Formula; Symmetry; Functional; Result
orthorhombic Cs2KAlSb2; Ibam, #72; r²SCAN+rVV10 shifted to the HSE06 gap; "calculated absorption onset relative to the band gap 0.28 eV; energy at which direct absorption first reaches 10 per micrometre 2.25 eV; α_dir(589 nm) 5.8 per μm; ideal PCE at 0.5 μm absorber thickness (direct transitions only) 19.9 %"
orthorhombic Mg2NiPdGe2; Ibam, #72; r2SCAN; "interband ε2 at 3 eV 8.0; interband ε2 at 5 eV 7.0"